According to r2SCAN+rVV10 with HSE06 band edges, tetragonal GeO2(100) deposited on Sr2ZnN2(001) has a band offset VBM(GeO2) − VBM(Sr2ZnN2) of -3.96 eV and a band offset CBM(GeO2) − CBM(Sr2ZnN2) of -1.84 eV.

According to r2SCAN+rVV10 with HSE06 band edges, ScPdSb(100) deposited on LaOBr(001) has a band offset VBM(ScPdSb) − VBM(LaOBr) of 4.20 eV and a band offset CBM(ScPdSb) − CBM(LaOBr) of -0.423 eV.

According to r2SCAN+rVV10 with HSE06 band edges, Fm-3m K2Se(110) on P-43m Cu3TaS4(110) has a band offset VBM(K2Se) − VBM(Cu3TaS4) of 0.0726 eV and a band offset CBM(K2Se) − CBM(Cu3TaS4) of 0.186 eV.

According to r2SCAN+rVV10 with HSE06 band edges, F-43m CdS(110) on P21/c SrBiO3(10-1), fit 2 has a band offset VBM(CdS) − VBM(SrBiO3) of 0.155 eV and a band offset CBM(CdS) − CBM(SrBiO3) of 1.18 eV.

At the r2SCAN+rVV10 with HSE06 band edges level, BeTe(110) deposited on cubic CdS(110) shows a band offset VBM(BeTe) − VBM(CdS) of 1.22 eV and a band offset CBM(BeTe) − CBM(CdS) of 1.50 eV.

According to r2SCAN+rVV10 with HSE06 band edges, Si(100) deposited on cubic HfO2(110) has a band offset VBM(Si) − VBM(HfO2) of 3.46 eV and a band offset CBM(Si) − CBM(HfO2) of -0.860 eV. In experiments on the interface of Si with HfO2, the valence band offset is 3 eV (Si's edge is the higher, ultrathin film on Si, angle-resolved photoelectron spectroscopy) and the conduction band offset is 2 eV (HfO2's edge is the higher, film, internal photoemission).

At the r2SCAN+rVV10 with HSE06 band edges level, Y2SiO5(20-1) deposited on InVO4(010) shows a band offset VBM(Y2SiO5) − VBM(InVO4) of 0.819 eV and a band offset CBM(Y2SiO5) − CBM(InVO4) of 2.73 eV.

At the r2SCAN+rVV10 with HSE06 band edges level, P63mc GaN(11-20) on I-4 ZnGa2S4(100) shows a band offset VBM(GaN) − VBM(ZnGa2S4) of 1.96 eV and a band offset CBM(GaN) − CBM(ZnGa2S4) of 1.59 eV.

At the r2SCAN+rVV10 with HSE06 band edges level, SnO2(100) deposited on MgWO4(010), coincidence cell 2 shows a band offset VBM(SnO2) − VBM(MgWO4) of -0.381 eV and a band offset CBM(SnO2) − CBM(MgWO4) of -2.34 eV.

According to r2SCAN+rVV10 with HSE06 band edges, KF(100) deposited on Li3NbO4(100) has a band offset VBM(KF) − VBM(Li3NbO4) of -1.76 eV and a band offset CBM(KF) − CBM(Li3NbO4) of 1.16 eV.

According to r2SCAN+rVV10 with HSE06 band edges, rhombohedral Al2O3(0001) deposited on TmN(100) (remark: 4f levels left out) has a band offset VBM(Al2O3) − VBM(TmN) of -4.06 eV and a band offset CBM(Al2O3) − CBM(TmN) of 3.20 eV.

At the r2SCAN+rVV10 with HSE06 band edges level, AlSb(110) deposited on La2O2Te(103) shows a band offset VBM(AlSb) − VBM(La2O2Te) of 1.02 eV and a band offset CBM(AlSb) − CBM(La2O2Te) of -0.0411 eV.